r2SCAN+rVV10 run on 1T-TiS2 (space group P-3m1), self-trapped hole (remark: no self-trapped carrier was found) finished: self-trapping energy = 0.00 eV
RPA+ on HSE06's orbitals run on fluorite-type calcium difluoride, F Frenkel defect finished: formation energy for well-separated, fully charged defects = 2.65 eV
r2SCAN with HSE06 band edges run on CaMg3(CO3)4 (space group R32), Mn substitutional on Mg, under the most favorable growth conditions for the defect finished: ΔH_f (E_F = E_VBM + E_g/2) = 0.02 eV
r2SCAN+rVV10 run on RbAgUS3 (space group Cmcm), (010) surface, ending in Rb over 2 S finished: magnetization integrated within the sphere around each topmost U atom = 1.94 Bohr magnetons